1. In2Ga3As2Bi3 (Imm2), +1.5% biaxial strain in the (001) plane, other dimensions held: PBEsol electronic density of states near the Fermi level (within about 0.2 eV) 0.122 states/eV per atom, energy relative to the unstrained structure 3.974 meV per atom, mean in-plane stress (negative in compression) 1.439 GPa
2. Cu3S6Tl (Cmmm, no. 65): MS-B86bl (remark: doubtful: it relaxed to a cell whose proportions differ from the given one's by over 8%) electronic density of states near the Fermi level (within about 0.2 eV) 0.682 states/eV per atom